a-Zr0.5Ta0.1B0.05N0.35 was studied in r²SCAN (remark: a learned potential made the glass; some cells are partly ordered), where its Kubo-Greenwood resistivity at 300 K equals 288 μΩ cm.

amorphous Sn65Zn25Ga10 oxide was studied in r2SCAN+rVV10 (remark: a learned potential made the glass), where its harmonic heat capacity (100 K) equals 0.171 J/(g K), its harmonic heat capacity (150 K) equals 0.254 J/(g K), its harmonic heat capacity (200 K) equals 0.318 J/(g K), its harmonic heat capacity (250 K) equals 0.366 J/(g K), its harmonic heat capacity (300 K) equals 0.402 J/(g K) and its harmonic heat capacity (400 K) equals 0.447 J/(g K).

Within HSE, a tungsten substitutional on zirconium (W_Zr) in a-Zr–O (33.3 at.% Zr and 66.7 at.% O) (remark: this method missed its lab check; a learned potential made the glass; only 2 of 6 sites gave a value) is found to have a standard deviation over sites of the vertical level above valence band (charge 0 to -1) of 0.20 eV.

Within r²SCAN, Cu0.586Zr0.414 metallic glass (remark: a learned potential made the glass; this method failed its lab check) is found to have a total thermal conductivity (100 K) of 1.97 W/(m K), a total thermal conductivity (150 K) of 2.76 W/(m K), a total thermal conductivity (200 K) of 3.51 W/(m K), a total thermal conductivity (250 K) of 4.25 W/(m K), a total thermal conductivity (400 K) of 6.45 W/(m K) and a total thermal conductivity (500 K) of 7.94 W/(m K).

Within r2SCAN+rVV10, a-Hf0.51Si0.38Al0.11O1.945 (remark: a learned potential made the glass) is found to have a harmonic heat capacity (500 K) of 0.455 J/(g K) and a harmonic heat capacity (600 K) of 0.477 J/(g K).

a-Sb0.41Se0.59 was studied in r2SCAN with HSE06's shift (remark: a learned potential made the glass), where its refractive index at 1550 nm equals 3.351.

a-Si0.75Zr0.17B0.08O1.96 was studied in r2SCAN+rVV10 (remark: a learned potential made the glass; the cells have voids; this method failed its lab check; its conductivities tend to be low), where its Allen-Feldman thermal conductivity (100 K) equals 0.397 W/(m K), its Allen-Feldman thermal conductivity (150 K) equals 0.533 W/(m K), its Allen-Feldman thermal conductivity (200 K) equals 0.626 W/(m K), its Allen-Feldman thermal conductivity (250 K) equals 0.694 W/(m K), its Allen-Feldman thermal conductivity (400 K) equals 0.817 W/(m K) and its Allen-Feldman thermal conductivity (500 K) equals 0.863 W/(m K).

amorphous C69N13Si11O7 at 3.003 g/cm³ was studied in r2SCAN+rVV10 (remark: a learned potential made the glass; the glass is under strong stress; the alloy has partly unmixed), where its harmonic heat capacity (100 K) equals 0.123 J/(g K), its harmonic heat capacity (150 K) equals 0.262 J/(g K), its harmonic heat capacity (200 K) equals 0.414 J/(g K), its harmonic heat capacity (250 K) equals 0.563 J/(g K), its harmonic heat capacity (300 K) equals 0.703 J/(g K) and its harmonic heat capacity (400 K) equals 0.941 J/(g K).

Fe0.54Co0.28Hf0.18 metallic glass was studied in r²SCAN (remark: a learned potential made the glass), where its harmonic heat capacity (100 K) equals 0.188 J/(g K), its harmonic heat capacity (150 K) equals 0.244 J/(g K), its harmonic heat capacity (200 K) equals 0.272 J/(g K), its harmonic heat capacity (250 K) equals 0.287 J/(g K), its harmonic heat capacity (300 K) equals 0.295 J/(g K) and its harmonic heat capacity (400 K) equals 0.304 J/(g K).

a-Sn0.47Zn0.3Zr0.23O1.7 was studied in r2SCAN+rVV10 (remark: a learned potential made the glass), where its Cahill-Pohl minimum thermal conductivity at 300 K equals 1.0 W/(m K), its Cahill-Pohl minimum thermal conductivity at high temperature equals 1.1 W/(m K), its longitudinal speed of sound equals 5.43 km/s and its transverse speed of sound equals 2.76 km/s.

Within r2SCAN+rVV10, a-Ta0.84Al0.1Nb0.06O2.4 (remark: a learned potential made the glass) is found to have a density of 7.030 g/cm³, a Young's modulus of 93.771 GPa, a mean coordination of the cations of 5.494, a mean bond length of 1.939 Å and a formation energy of -3.025 eV/atom.

Within r2SCAN+rVV10, a-Ga0.5Hf0.5O1.75 (remark: a learned potential made the glass) is found to have a harmonic heat capacity (500 K) of 0.401 J/(g K) and a harmonic heat capacity (600 K) of 0.415 J/(g K).

Within a learned potential, amorphous Al71Si24Y5 oxide is found to have a density of 2.879 g/cm³, a number density of 80.738 atoms/nm³ and a mean coordination of the cations of 4.420.

Within r2SCAN+rVV10, amorphous Zr48La26Si14Ti12 oxide (remark: a learned potential made the glass; this method failed its lab check; its conductivities tend to be low) is found to have a Allen-Feldman thermal conductivity (100 K) of 0.419 W/(m K), a Allen-Feldman thermal conductivity (150 K) of 0.579 W/(m K), a Allen-Feldman thermal conductivity (200 K) of 0.694 W/(m K), a Allen-Feldman thermal conductivity (250 K) of 0.774 W/(m K), a Allen-Feldman thermal conductivity (400 K) of 0.901 W/(m K) and a Allen-Feldman thermal conductivity (500 K) of 0.940 W/(m K).

a-Ta0.53Nb0.47O2.5 was studied in r2SCAN+rVV10 (remark: a learned potential made the glass; the cells have voids), where its electronic dielectric constant equals 4.12 and its static dielectric constant equals 19.7.

Mo0.72Ni0.28 metallic glass was studied in r²SCAN (remark: a learned potential made the glass), where its harmonic heat capacity (500 K) equals 0.285 J/(g K) and its harmonic heat capacity (600 K) equals 0.287 J/(g K).

a-In0.53Al0.25Sn0.22O1.61 was studied in r2SCAN+rVV10 (remark: a learned potential made the glass), where its density equals 6.018 g/cm³, its Young's modulus equals 115.871 GPa, its mean coordination of the cations equals 5.377, its mean bond length equals 2.055 Å and its formation energy equals -2.109 eV/atom.

a-Si0.72La0.28O1.86 was studied in r2SCAN+rVV10 (remark: a learned potential made the glass; this method failed its lab check; its conductivities tend to be low), where its Allen-Feldman thermal conductivity at 300 K equals 0.649 W/(m K) and its thermal diffusivity at 300 K equals 0.349 mm²/s.

a-SiLaTaOxNy (Si:La:Ta = 74:16:10, O:N = 65:35) was studied in HSE (remark: a learned potential made the glass), where its calculated gap with tail states equals 4.195 eV.

Within r2SCAN+rVV10, a-In0.54Sn0.32Ga0.14O1.66 (remark: a learned potential made the glass) is found to have a Cahill-Pohl minimum thermal conductivity at 300 K of 0.94 W/(m K), a Cahill-Pohl minimum thermal conductivity at high temperature of 1.1 W/(m K), a longitudinal speed of sound of 5.14 km/s and a transverse speed of sound of 2.65 km/s.

Within r²SCAN, a-Al0.38Y0.23Si0.21B0.18O1.605 (remark: a learned potential made the glass) is found to have a static dielectric constant of 8.442.

A phosphorus substitutional on oxygen (P_O) in a-Al–Hf–O (25 at.% Al, 12.5 at.% Hf and 62.5 at.% O) was studied in HSE (remark: this method missed its lab check; a learned potential made the glass; only 3 of 6 sites gave a value), where its standard deviation over sites of the vertical level above valence band (charge +1 to 0) equals 0.47 eV.

a-Ge0.21Si0.4Te0.39 was studied in r2SCAN+rVV10 (remark: a learned potential made the glass), where its harmonic heat capacity (500 K) equals 0.315 J/(g K) and its harmonic heat capacity (600 K) equals 0.318 J/(g K).

Within r2SCAN+rVV10, amorphous Zr48Ta25Si16Y11 oxide (remark: a learned potential made the glass; this method failed its lab check; its conductivities tend to be low) is found to have a Allen-Feldman thermal conductivity (600 K) of 0.968 W/(m K).